crystal; space group; system; functional; remark; metastable charge-state transition level (−4/−3) referenced to the VBM [eV]
monoclinic HfO2; P21/c; Si on Hf's site next to Sr on Hf's site; r2SCAN; some electrons of Si_Hf–Sr_Hf(-4) may be the host's own; 4.73